We ran PBEsol on rock salt OZn(0 0 1) (#225) (10.7 Å thin film) and found that its average nearest-neighbor distance is 2.124 angstrom, its film thickness (nucleus to nucleus) is 8.580 angstrom and its separation of the closest pair of atoms is 2.107 angstrom. When a two-dimensional (2D) nanosheet of HfS$_2$Te (#11) (1 monolayer) is calculated with r2SCAN+rVV10 (remark: doubtful), the density of states within about 0.2 eV of the Fermi energy is 0.095 states/eV per atom. We ran PBEsol on the (1 1 1) surface plane of barium silicide Ba$_2$Si (#225) (4.6 Å thin film) and found that its IP is 2.16 eV. We ran PBEsol+D3 on BiNa$_2$O$_4$Sb (#5) and found that its theoretical band-gap energy is 1.12 eV. We ran r²SCAN on ordered Sn$_{0.125}$Ge$_{0.125}$Si$_{0.75}$O$_2$ (#5) and found that its formation energy from the elements is -2.65 eV atom⁻¹. When the (001) surface of θ-Al2O3 (C2/m) (10.9 Å film) is calculated with PBEsol, the CBM depth below vacuum is 3.85 eV. Measurements on Al2O3 (phase not stated) find an electron affinity of 1.35 eV. We ran WC on the gallium lutetium scandium oxide Ga$_2$LuScO$_6$ (#8) (remark: doubtful) and found that its harmonic mean of the directional hole effective masses is 1.610 m_e. When the (111) surface of L12 Fe3Pd (Pm-3m) (4.3 Å film) is calculated with PBE, the density of states within about 0.2 eV of the Fermi energy is 1.294 states/eV per atom, the spin polarization near E$_F$ is -71.15 % and the maximum site-projected spin moment is 2.715 Bohr magnetons. When CuLaOS(1 0 0) (#129) (4.0 Å thin film) is calculated with PBE, the average nearest-neighbor distance is 2.291 angstrom, the film thickness (nucleus to nucleus) is 2.715 angstrom and the separation of the closest pair of atoms is 2.277 angstrom. We ran PBE on InAlAsSb (R3m) and found that its cell length a is 4.385 angstrom, its cell parameter along the c axis is 21.36 angstrom, its mass per unit volume is 4.741 g/cm³, its average nearest-neighbor distance is 2.582 angstrom and its separation of the closest pair of atoms is 2.479 angstrom. We ran r2SCAN+D3(BJ) on an arsenic substitutional on sulfur (AsS) (site 2 of 3) in HfS$_3$SeSn (#156) (sublattice concentration 1/12) (remark: doubtful: the moment doesn't fit the electron count, so bands are partly filled on this k-mesh) and found that its net magnetic moment of the simulation cell (spin only) is 0.555 Bohr magnetons and its maximum site-projected spin moment is 0.125 Bohr magnetons. We ran SevenNet-l3i5 (machine-learned potential) on the titanium tin oxide TiSnO$_4$ (#88) and found that its volume per atom is 11.1 Å³/atom. We ran PBE on ordered FeGe$_{0.5}$Si$_{0.5}$ (#4) and found that its formation energy from the elements is -0.27 eV atom⁻¹. When B2 CuSc is calculated with PBE, the density of states within about 0.2 eV of the Fermi energy is 0.698 states/eV per atom and the Fermi-surface average of v$_F$ is 4.823 10⁵ m/s. We ran PBEsol on a sulfur substitutional on nitrogen (SN) (next to 2 Ge and 1 Si) in GeN$_2$OSi (#4) (doped with 12.5% sulfur) and found that its cell length a is 5.385 angstrom, its lattice parameter b is 5.023 angstrom, its cell parameter along the c axis is 5.680 angstrom, its mean dopant–neighbour distance over the 3 closest atoms is 2.301 angstrom and its relative change in mean atomic volume is 4.157 %. We ran HSE06@PBE on a slab cut parallel to the (010) plane of cadmium mercury zinc telluride CdHgZnTe$_3$ (approximately 9 Å in thickness, {100}-oriented in the parent tetragonal frame, sulfur in place of the outermost tellurium) and found that its IP is 5.90 eV. We ran PBE+D3(BJ) on the (10-10) surface plane of lutetium fluoride LuF$_3$ (#164) (13.2 Å thin film) and found that its CBM depth below vacuum is 2.05 eV. When a neutral As-on-P antisite (site 1 of 2) in Ga6P2AsSb3 (Pm) (24-atom cell) is calculated with PBEsol, the mean outward relaxation of the nearest neighbours around the defect is 0.062 angstrom and the maximum atomic displacement in the host lattice is 0.083 angstrom. When the aluminum gallium oxide AlGaO$_3$ (#161) is calculated with PBEsol, the incompressibility is 229 GPa. We ran r²SCAN on rock salt INa(1 1 0) (11.3 Å thin film) and found that its specific surface energy is 0.25 J/m2. We ran PBE on a selenium substitutional on sulfur (SeS) in a sheet of gallium sulfide GaS (sublattice concentration 1/18) (remark: doubtful: it includes the strain energy of another functional's geometry) and found that its substitutional energy is 0.21 eV. When ordered Zn$_{0.5}$Cd$_{0.5}$Al$_2$O$_4$ (#216) is calculated with PBE, the average electron effective mass is 0.32 m_e. We ran PBEsol on an arsenic substitutional on phosphorus (AsP) in molybdenum phosphide MoP (#156) (sublattice concentration 1/18) and found that its substitutional energy is 1.05 eV. When B$_6$P (#166) is calculated with HSE06, the theoretical min. direct gap is 3.484 eV. When a sheet of Hf3S4Se2 (Cm) (1 layer) is calculated with HSE06@PBE, the CBM depth below vacuum is 4.69 eV. When CsK3Ag4Ti2Te8 (Amm2) is calculated with PBEsol, the E$_{mix}$ (ref. Cs$_2$Ag$_2$TiTe$_4$ and K$_2$Ag$_2$TiTe$_4$, both P42/mcm) is 2.042 meV/atom. When the (0 0 1) surface plane of indium arsenide InAs (#205) (11.3 Å thin film) is calculated with r²SCAN, the CBM depth below vacuum is 4.40 eV. Experiment gives InAs (F-43m) an electron affinity of 4.9 eV (300 K). We ran PBE+D4 on BiBr$_2$S$_2$Sb (#31) (remark: doubtful: it includes the strain energy of another functional's geometry) and found that its E$_{mix}$ (ref. SbSBr and BiSBr, both Pnma) is -1.803 meV/atom. We ran r²SCAN on V substituting for Ti in α-Ti (P63/mmc) (1 in 36) and found that its density of states within about 0.4 eV of the Fermi energy is 1.104 states/eV per atom. When ordered CdS$_{0.8}$Te$_{0.2}$ (#160) is calculated with PBEsol (remark: without LO-TO splitting), the highest Γ-point phonon frequency is 292 1/cm. We ran PBEsol on a germanium substitutional on aluminum (GeAl) in cesium aluminum oxide CsAlO$_2$ (#141) (-1% biaxial strain in the (001) plane, 1/8 doping) (remark: doubtful: a missing or small moment may come from starting with too little spin, or none) and found that its substitutional energy is 5.69 eV. When In2GaP3 (Cmc21) is calculated with PBE, the harmonic mean of the directional hole effective masses is 0.169 m_e, the G$_{Hill}$ is 36.21 GPa, the VRH-averaged elastic modulus E is 91.51 GPa, the ω$_{max}$(Γ) of the simulation cell is 342.8 1/cm, the E$_{mix}$ (ref. GaP and InP, both P63mc) is 6.963 meV/atom and the ν$_H$ is 0.264.